Calculated properties

ZrNiAl-type AlPdY, -3% (11-20) biaxial strain, out-of-plane dimension fixed
functional: PET-OMAD-S (machine-learned potential)
energy relative to the unstrained cell: 24.85 meV/atom
mean in-plane stress, positive in tension: -7.321 GPa

TaCoCa$_{2}$O$_{6}$ [P2$_{1}$/m]
functional: PBE+U
lattice constant a: 5.479 Å
lattice constant b: 7.667 Å
lattice constant c: 5.659 Å
β of the conventional cell: 90.30 °

TaCoCr [P3m1]
functional: DFT-PBE
density of states within about 0.2 eV of the Fermi level: 0.880 states/eV per atom
mean Fermi velocity: 2.727 10⁵ m/s
spin polarisation near the Fermi level: -10.46 %
largest spin moment on one atom: 1.738 μB

MoSeTe, 2D sheet, -2.4% in-plane biaxial strain
functional: HSE06@PBE
remark: doubtful
electron affinity: 3.79 eV

Ti$_{2}$ZrBa$_{3}$O$_{9}$ [Pmm2], at 2.5 GPa
functional: DFT-PBEsol
volume: 13.2 Å³/atom

AlAg [Fd-3m]
functional: DFT (LDA)
lowest optical phonon at the zone centre (negative if imaginary): 122.2 cm⁻¹

Ge5SSeTe3 [Cm]
functional: DFT-PBE
theoretical smallest direct gap: 0.645 eV

NiPtGeSi [P4mm]
functional: DFT-PBEsol
formation energy: -0.43 eV/atom

YCd4PO4 [P4/mmm]
functional: DFT-PBE
lowest optical phonon at the zone centre (negative if imaginary): 55.04 cm⁻¹

ZnCdSSe [Pm], +1% uniaxial strain along [010]
functional: PET-OMAD-S+D3(BJ) (machine-learned potential)
energy relative to the unstrained cell: 0.425 meV/atom
uniaxial stress, positive in tension: 0.608 GPa

Ga6AlInP8 [Pm], +0.8% uniaxial strain along [010]
functional: PBE+D3(BJ)
theoretical band gap: 1.29 eV

ZrSiO$_{4}$ [P-42$_{1}$m]
functional: DFT-PBE
remark: doubtful: it includes the strain energy of another functional's geometry
formation energy: -2.79 eV/atom
observed: ZrSiO4 (zircon, I41/amd): formation enthalpy = -2033.4 kJ/mol (298 K)

Hf$_{2}$SrBaO$_{6}$ [Fm-3m]
functional: DFT-PBE
bulk modulus: 158 GPa

TaNbGe$_{2}$ [P4/mmm]
functional: PET-MAD-S 1.6 (machine-learned potential)
volume: 17.8 Å³/atom

Bi$_{2}$Ba [P6/mmm]
functional: PET-MAD-S 1.6 (machine-learned potential)
bulk modulus: 28 GPa

Mg$_{2}$Cd$_{2}$S$_{3}$Te [P3m1]
functional: PBE+D3(BJ)
formation energy: -0.94 eV/atom

Nb$_{2}$AgNaO$_{6}$ [R3]
functional: PBE0@PBE
theoretical band gap: 4.85 eV

MgSnCd$_{2}$O$_{4}$ [Pmm2], biaxially strained by -1.6% in the (001) plane
functional: PBE0@PBE
theoretical band gap: 2.10 eV

W$_{2}$Zn$_{3}$Mg$_{3}$N$_{8}$ [Pm], +3% (001) biaxial strain, out-of-plane dimension fixed
functional: DFT-PBE
hole mass (harmonic mean over directions): 1.359 m_e

ZrPb$_{2}$GeO$_{6}$ [Amm2], Amm2 atomic arrangement with 50% mixed pairs
functional: PBE+D3(BJ)
density: 8.146 g/cm³
mean distance to the nearest neighbour: 2.012 Å
lattice constant a: 3.989 Å
lattice constant b: 7.676 Å
lattice constant c: 8.978 Å

NbTi3O8 [P2/m]
functional: DFT-PBEsol
volume: 10.7 Å³/atom

scheelite HfGeO$_{4}$
functional: DFT-PBEsol
lattice constant a: 4.853 Å
lattice constant c: 10.48 Å
density: 8.478 g/cm³
mean distance to the nearest neighbour: 1.838 Å
observed: a = 4.849 Å (scheelite, X-ray diffraction)

GaInP$_{2}$ [Pmn2$_{1}$]
functional: DFT (r2SCAN)
volume: 22.9 Å³/atom

BaCdVO4 [I4mm]
functional: DFT (r2SCAN)
remark: doubtful: it includes the strain energy of another functional's geometry
formation energy: -2.27 eV/atom

Pd4SiGe3 [I4mm], -2.4% uniaxial strain along [100]
functional: DFT-PBE
density of states within about 0.2 eV of the Fermi level: 0.277 states/eV per atom
energy relative to the unstrained cell: 5.516 meV/atom
uniaxial stress, positive in tension: -4.747 GPa

Fe6GaSb [P-6m2], spins ferromagnetic
functional: DFT (LDA)
density of states within about 0.2 eV of the Fermi level: 0.855 states/eV per atom
spin polarisation near the Fermi level: -29.29 %
largest spin moment on one atom: 2.146 μB

FeHgF$_{4}$ [I4/mcm]
functional: DFT (r2SCAN)
largest spin moment on one atom: 3.780 μB

Hf2ZrTaSe8 [P2/m], +1% uniaxial strain along [010], other dimensions held
functional: r2SCAN+D3(BJ)
mean distance to the nearest neighbour: 2.640 Å
shortest distance from Ta to its first shell of neighbours: 2.609 Å
longest distance from Ta to its first shell of neighbours: 2.629 Å

WSi2 [P6/mmm]
functional: LAK
remark: doubtful: it includes the strain energy of another functional's geometry
formation energy: 0.52 eV/atom
observed: WSi2 (tetragonal, I4/mmm): formation enthalpy = -91.5 kJ/mol

GaInMn$_{6}$C$_{2}$ [Fm-3m], spin polarisation off
functional: DFT (LDA)
remark: doubtful: it includes the strain energy of another functional's geometry
energy relative to the ferromagnetic start: 85.59 meV per Mn atom

IrRhO$_{4}$ [Cmmm], strained +1.12% in shear between [100] and [001]
functional: DFT (r2SCAN)
mean distance to the nearest neighbour: 1.957 Å
shortest distance from O to its first shell of neighbours: 1.939 Å
longest distance from O to its first shell of neighbours: 1.999 Å

Al$_{2}$YLaO$_{6}$ [P4/mmm], at 1.5 GPa
functional: DFT-PBEsol
volume: 10.3 Å³/atom